HSE06 on r2SCAN geometries run on InGaZnO4 in the amorphous state, Zn atom (bonded to 5 O; 3.61 Å from the defect) at interstitial H (charge -1; as H on metal; nearest metals Zn at 1.7 Å, In at 1.9 Å, Zn at 2.4 Å, In at 3.1 Å and Ga at 3.5 Å) (remark: such values missed their lab check; a learned potential made the glass; usually not the lowest form at this charge) finished: QCC C_Q for Zn-67 = -17.2 MHz